PBEsol predicts that Se at the N position (SeN) in δ-hafnium mononitride (1 in every 16 substituted) has an electronic DOS in a window of about ±0.4 eV centered on the Fermi energy of 0.293 states/eV per atom.

PET-OMAD-S+D3(BJ) (machine-learned potential) predicts that Al8AsPSb6 [Amm2, no. 38] has a cell volume per atom of 26 Å3/atom.

LDA predicts that PdTa2S5Se [Cm, no. 8] has a cell volume per atom of 18 Å3/atom.

r2SCAN predicts that In2Al5AsSb3P3 [Cm, no. 8] has a cell volume per atom of 26 Å3/atom.